NaPAsI (space group P4mm) by PBEsol+SOC -> hole mass (harmonic mean over directions) 0.857 m_e
petedunnite (CaZnSi$_{2}$O$_{6}$) (space group C2/c) by DFT-PBEsol -> hole mass (harmonic mean over directions) 2.394 m_e